Calculated properties

crystal & symmetry & system & theory & remark & result \\
\hline
amorphous Ga-Zn oxide (Ga:Zn = 5:1) & - & O atom (bonded to 3 Ga; 3.42 Å from the defect) at an O vacancy (charge +2; the missing O was bonded to 3 Ga; nearest metals Ga at 2.0 Å, Ga at 2.2 Å, Ga at 2.2 Å, Ga at 3.1 Å and Ga at 3.6 Å) & r2SCAN & not checked against measurements; a learned potential made the glass; without the cell's charged background, about 0.2 eV higher per unit of positive charge; with the core hole its sign may differ & initial-state ΔBE(O 1s) vs. the O mean in the defect-free film 0.41 eV; O 1s binding energy shift in the initial-state approximation, relative to the same atom without the defect 0.34 eV \\
Si2H6/Si-terminated NbSi2(10-12) with an Nb precoverage of 16.9 nm⁻² & - & surface cell area 1.53 nm² & r²SCAN+rVV10//rev-vdW-DF2 & the same calculation in rev-vdW-DF2 missed its lab check on clean surfaces; the surface itself rearranges; the layer rearranges into a lower form than its reference; an adsorbed state may be short-lived; it may split as it lands; the layer has a lower arrangement that the search missed; the layer is metastable & E_ad (negative = bound) -3.14 eV \\
bond scission of adsorbed CHC(O)CCHO that gives CHCC(CH)O* and O* on iridium (100) & - & - & optB88-vdW//rev-vdW-DF2 & not checked against measurements & reaction energy at infinite separation of the adsorbed species 0.19 eV \\
the reaction Ru(C2H5)Cp(CO)2* → Ru(cyclo[CCHCHCHCH])(C2H5)(CO)2* + H* on Ru(10-15) precovered with 4.1 C2H5 per nm² & - & 1.69 nm² cell & harmonic transition-state theory on rev-vdW-DF2 & this method missed its lab check on clean surfaces' barriers; the barrier may be far too high, as the path may not begin at the reactant's lowest pose; may be too fast, as any rise to the separated fragments isn't counted & log₁₀ of the forward rate constant k_f (s⁻¹) at 200 °C 6.8; log₁₀ of the forward rate constant k_f (s⁻¹) at 300 °C 7.8; log₁₀ of the forward rate constant k_f (s⁻¹) at 400 °C 8.6 \\
ferroelectric Bi2O9SrTa2 & - & W_Sr center & r²SCAN with HSE06 band edges & such peaks were too low in GaN & photoluminescence peak energy for radiative recombination of a valence-band hole with the defect in charge state +3 1.43 eV \\
amorphous In-Ga mixed oxide with a molar In-to-Ga ratio of 1:2 & - & O atom (bonded to 2 In and 2 Ga; 3.71 Å from the defect) at an O vacancy holding one H (charge +1; as H on metal; the missing O was bonded to 1 In and 3 Ga; nearest metals Ga at 1.9 Å, Ga at 1.9 Å, Ga at 2.2 Å, In at 2.3 Å and Ga at 3.4 Å) & r2SCAN & not checked against measurements; a learned potential made the glass; without the cell's charged background, about 0.2 eV higher per unit of positive charge; with the core hole its sign may differ & initial-state ΔBE(O 1s) vs. the O mean in the defect-free film 0.43 eV; O 1s binding energy shift in the initial-state approximation, relative to the same atom without the defect 0.22 eV \\
α-cristobalite SiO2(101) slab terminated by 4.9 single Si–OH groups per nm² of surface & - & etch step (*O)SiF3 + HCl(g) + NH3(g) → *OH + NH3(g) + SiClF3(g) (HCl breaking the last Si-O back bond, with NH3 as the proton's relay; once the site has reacted with 2 HF), 1.63 nm² surface cell & rev-vdW-DF2//r²SCAN+rVV10 & r2SCAN+rVV10 missed its lab check on barriers; a higher saddle may lie on the way; the saddle covers only a later part of the step & TS energy relative to isolated reactants -0.39 eV \\
rhombohedral AlLaO3 & R-3c, #167 & Si_Al-N_O, lowest-energy configuration for each charge state & HSE06 & rough, as the host's stress is far from linear; not checked against measurements & lowest principal value of the force dipole tensor at defect charge q = +4, Fermi level at the top of the valence band (positive when it dilates the crystal) 6.8 eV; median eigenvalue of P_ij for q = +4 and E_F = E_v (positive = lattice expansion) 17.2 eV; largest eigenvalue of the defect force-dipole tensor at charge +4, with the Fermi level at the valence band edge (positive when the defect expands the lattice) 33.1 eV \\
amorphous In-Zn oxide (In:Zn = 2:1) & - & O atom (neighbours Zn at 1.97 Å (which has 4 O), Zn at 2.02 Å (5 O), In at 2.13 Å (6 O), In at 2.17 Å (6 O)), defect-free, quenched sample 5 & r2SCAN & not checked against measurements; a learned potential made the glass & initial-state ΔBE(O 1s) vs. the O mean in the defect-free film 0.10 eV \\
reaction of HCl with Ge(SiH3)3–OH (model compound for SiGe) that cleaves the Ge–O linkage in aqueous solution & - & 3 additional explicit water molecules, 1 M preassociated etchant, associative pathway & r²SCAN-D4/SMD//B3LYP-D4 & this method missed its lab check; no saddle was found, so a constrained structure stands in for it & relative free energy of TS2 at 25 °C (Ge-O cleavage, separated reactants taken as zero) 4.4 kJ mol⁻¹ \\
zircon-type O4SiZr & - & Ta_Si center & r²SCAN with HSE06 band edges & a further charge may be stable; this method missed its lab check & highest stable charge q 1 e \\
reaction Cu(iPr-amd)* + H* → Cu* + HiPr-amd* on Al/Cu-terminated η2-CuAl(001) (axes b < c < a) & - & HiPr-amd: N,N'-diisopropylacetamidine, iPr-amd: N,N'-diisopropylacetamidinate & rev-vdW-DF2 & - & r(Cu···N) of the scissile bond in the transition structure 2.07 Å; N-H separation at the saddle point for the nascent bond 1.41 Å; magnitude of the imaginary frequency at the transition state in the rigid-slab approximation 1207 1/cm; transition-state net Bader charge of the adsorbate -0.98 e; zero-point energy correction to the forward activation energy -0.04 eV \\
N in an interstitial site at the Σ5 (310)[001] symmetric tilt grain boundary of fcc Cu & - & one N per 0.20 nm² of grain boundary, 0 K tensile test along the boundary normal without Poisson contraction, 40-site bicrystal, smallest width 3.6 Å, boundary separation 12 Å, strain referenced to the pristine bicrystal length, tensile positive & RPBE & not fully relaxed & normal component of stress at 15% extension 6.0 GPa \\
reaction NiCp(NO)* → Ni(cyclo[CCHCHCHCH])(NO)* + H* on Ni/Si-terminated NiSi(111) precovered with 2.6 N(CH3)2 per nm² & - & surface cell area 1.16 nm² & r²SCAN+rVV10//rev-vdW-DF2 & the same calculation in rev-vdW-DF2 missed its lab check on clean surfaces' barriers; the layer rearranges into a higher form than its reference, and a lower one may exist; an adsorbed state may be short-lived; a lower path may have been missed & E_a from the adsorbed reactant 1.63 eV \\
SiTi & Pnma, #62 & vacancy-mediated migration of Ir, on the Ti site, paired with a V_Ti, axes b < c < a & optB86b-vdW on r²SCAN geometries & not checked against measurements; activation energies built on it missed their lab check & energy barrier for migration parallel to [010] 3.21 eV; E_m (3D), upper bound 3.67 eV \\
atomistic model 2 of the all-amorphous SiO2-on-InGaZnO4 stack & - & Si atom (bonded to 3 O at 1.61 to 1.62 Å and 1 N at 1.71 Å; bonded to the added N; 3.3 Å into the amorphous SiO2 from the interface) at an O vacancy with added N (charge 0; spin moment 1 μB; 1.8 Å into the amorphous SiO2 from the interface) in a stack & HSE06 ΔSCF & atoms' shifts narrowly missed their lab check; one small model of the interface; the mean of any spin-split line; the frozen core made Si's shifts 12% too large in test molecules & Si 2p chemical shift relative to the same atom in the absence of the defect -0.09 eV \\